Computed values

- tetragonal ScHfN2 (P4/nmm), spin-orbit: if heavy: the Boltzmann equation for a metal (r2SCAN, scaled by Ziman's formula, with PBEsol's spin-orbit correction) phonon-limited resistivity at 77 K by Ziman's formula in r2SCAN, with any correction for spin-orbit coupling 1.21 μΩ cm
- Ta4C3 (P63/mmc), spin-orbit: if heavy: the Boltzmann equation for a metal (r2SCAN, scaled by Ziman's formula, with PBEsol's spin-orbit correction) phonon-limited resistivity at 77 K by Ziman's formula in r2SCAN, with any correction for spin-orbit coupling 3.90 μΩ cm
- Heusler MgNi2Sn, spin-orbit: if heavy: the Boltzmann equation for a metal (r2SCAN, scaled by Ziman's formula, with PBEsol's spin-orbit correction) phonon-limited resistivity at 77 K by Ziman's formula in r2SCAN, with any correction for spin-orbit coupling 1.62 μΩ cm
- rhombohedral Pt3TeSe3 (R3m), spin-orbit: if heavy: the Boltzmann equation for a metal (r2SCAN, scaled by Ziman's formula, with PBEsol's spin-orbit correction) phonon-limited resistivity at 77 K by Ziman's formula in r2SCAN, with any correction for spin-orbit coupling 6.29 μΩ cm